Calculated properties

## gaseous BCl2(iPr-amd), name: dichloro(N,N'-diisopropylacetamidinato)borane
ωB97M-V//ωB97X-D3(BJ) results
change in the cation's energy on relaxing from the neutral's geometry: -0.25 eV

## gaseous NiH(dmamp), name: (1-dimethylamino-2-methyl-2-propoxo)hydridonickel
ωB97M-V//ωB97X-D3(BJ) results
remark: spin-contaminated
change in the cation's energy on relaxing from the neutral's geometry: -0.57 eV